Computed values

With HSE06, we obtain for Au on Si's site next to interstitial C in diamond cubic Si [Fd-3m] (charge 0, spin 3/2, about Cs symmetry, nucleus: Si with 4 Si at 2.32 to 2.36 Å, 3.39 Å from the atom with the most spin, mean of 2 alike) (remark: a state with opposed spins is lower; the ground state is unsure; the isotropic part lacks core polarization) a ²⁹Si Fermi contact term of -13.4 MHz and an axial component b of the ²⁹Si hyperfine tensor (A∥ = a + 2b) of -3.27 MHz.